{"formula": "OH-terminated m-HfO2(-111) (terminal OH: 2.3 nm⁻², bridging OH: 2.3 nm⁻²)", "case": "surface Hf atom (bonded to 6 O, and to Cl of the adsorbate; 2.0 Å below the adsorbate-free surface's top heavy atom; one of 3 alike) beside the adsorbed product of the step O-H* + MoOCl4 → O-MoOCl3* + HCl, adsorbate coverage of 0.76 per nm²", "xc": "r2SCAN on r2SCAN+rVV10 geometries", "remark": "the product may have lower forms", "ground-state q_Bader(Hf) [e]": 2.62, "Q_Bader of Hf (final state, incl. core-hole charge) [e]": 2.75, "range (max − min) of Hf 4f7/2 shifts over like atoms in the initial-state approximation [eV]": 0.08}